Calculated properties

Compound; Space group; Theory; Remark; Result; measured
RuNiAgAl; F-43m; SevenNet-0 (machine-learned potential); -; "GH 11.60 GPa; aggregate Young's modulus Y (VRH) 33.84 GPa; elastic stiffness constant C11 140.4 GPa; elastic stiffness constant C12 137.4 GPa; elastic stiffness constant C44 31.78 GPa; Poisson's ratio (Voigt–Reuss–Hill average) 0.459"; -
glaserite-type K₃NaSe₂O₈; P3̄m1; DFT-r2SCAN; -; "GH 20.78 GPa; aggregate Young's modulus Y (VRH) 51.86 GPa; elastic stiffness constant C11 63.63 GPa; elastic stiffness constant C12 22.70 GPa; elastic stiffness constant C13 13.36 GPa"; -
Zn₃SeTe₂; C222; Stillinger-Weber (force field); doubtful: it relaxed to a cell whose proportions differ from the given one's by over 8%; "GH 19.17 GPa; aggregate Young's modulus Y (VRH) 53.47 GPa; Poisson's ratio (Voigt–Reuss–Hill average) 0.395; speed of sound (longitudinal, polycrystalline) 4.324 km/s; polycrystalline transverse sound velocity 1.801 km/s; elastic Debye temperature θD 207.9 K"; -
Nb₂S₅; C2/m; SevenNet-l3i5 (machine-learned potential); -; "GH 8.42 GPa; aggregate Young's modulus Y (VRH) 22.28 GPa"; -
Nb₃VC₂; P3m1; MACE-MPA-0 (machine-learned potential); doubtful: the cell is unstable against strain in DFT; "GH 87.03 GPa; aggregate Young's modulus Y (VRH) 232.9 GPa; elastic stiffness constant C11 405.2 GPa; elastic stiffness constant C12 166.6 GPa; elastic stiffness constant C13 151.4 GPa; elastic stiffness constant C33 409.5 GPa"; -
ordered Sn₀.₂₅Si₀.₂₅Ge₀.₅; P4̄m2; DFT-PBEsol; -; "GH 40.55 GPa; aggregate Young's modulus Y (VRH) 100.3 GPa; elastic stiffness constant C11 121.9 GPa; elastic stiffness constant C12 25.92 GPa; elastic stiffness constant C13 43.26 GPa; elastic stiffness constant C33 104.3 GPa"; -
Ca₃GeSe₄; Pmmm; MACE-MPA-0 (machine-learned potential); -; "GH 31.78 GPa; aggregate Young's modulus Y (VRH) 78.74 GPa; Poisson's ratio (Voigt–Reuss–Hill average) 0.239; speed of sound (longitudinal, polycrystalline) 4.761 km/s; polycrystalline transverse sound velocity 2.788 km/s; elastic Debye temperature θD 311.4 K"; -
TiWAl2Ni2; Imm2; EAM (force field); -; "GH 46.11 GPa; aggregate Young's modulus Y (VRH) 124.2 GPa"; -
fluorite magnesium difluoride; -; DFT-PBE; -; "GH 33.54 GPa; aggregate Young's modulus Y (VRH) 91.02 GPa; elastic stiffness constant C11 268.8 GPa; elastic stiffness constant C12 24.76 GPa; elastic stiffness constant C44 8.32 GPa"; MgF2 (P42/mnm): shear modulus = 53.9 GPa, Young's modulus = 115 GPa
CaMgAsCl; Pmm2; SevenNet-0 (machine-learned potential); -; "GH 15.40 GPa; aggregate Young's modulus Y (VRH) 40.72 GPa; Poisson's ratio (Voigt–Reuss–Hill average) 0.322; speed of sound (longitudinal, polycrystalline) 4.519 km/s; polycrystalline transverse sound velocity 2.315 km/s; elastic Debye temperature θD 263.2 K"; -
Cd₃Ga₂O₆; R3m; SevenNet-0 (machine-learned potential); -; "GH 15.21 GPa; aggregate Young's modulus Y (VRH) 43.74 GPa; elastic stiffness constant C11 125.1 GPa; elastic stiffness constant C12 110.9 GPa; elastic stiffness constant C13 96.24 GPa; elastic stiffness constant C33 217.9 GPa"; -
ordered Sn₁.₅Si₀.₅Pb; Cm; PET-OMat-S (machine-learned potential); -; "GH 15.70 GPa; aggregate Young's modulus Y (VRH) 40.95 GPa; Poisson's ratio (Voigt–Reuss–Hill average) 0.304; speed of sound (longitudinal, polycrystalline) 2.999 km/s; polycrystalline transverse sound velocity 1.591 km/s; elastic Debye temperature θD 160.8 K"; -
GaAlSb2; R3m; DFT (LDA); -; "GH 33.22 GPa; aggregate Young's modulus Y (VRH) 83.25 GPa; elastic stiffness constant C11 105.9 GPa; elastic stiffness constant C12 34.14 GPa; elastic stiffness constant C13 28.28 GPa"; -
Fe₂PdPtNi₄; Pmm2; PET-OMat-S (machine-learned potential); -; "GH 85.42 GPa; aggregate Young's modulus Y (VRH) 209.8 GPa; Poisson's ratio (Voigt–Reuss–Hill average) 0.228; speed of sound (longitudinal, polycrystalline) 4.718 km/s; polycrystalline transverse sound velocity 2.800 km/s; elastic Debye temperature θD 399.4 K"; -
ordered CdS₀.₁₂₅Te₀.₈₇₅; Pmmm; PET-OMAD-S (machine-learned potential); -; "GH 22.36 GPa; aggregate Young's modulus Y (VRH) 59.14 GPa"; -
ordered AlP₀.₅As₀.₅; R3̄m; MACE-MPA-0 (machine-learned potential); -; "GH 43.21 GPa; aggregate Young's modulus Y (VRH) 112.3 GPa; elastic stiffness constant C11 150.0 GPa; elastic stiffness constant C12 64.30 GPa; elastic stiffness constant C13 68.00 GPa; elastic stiffness constant C33 140.3 GPa"; -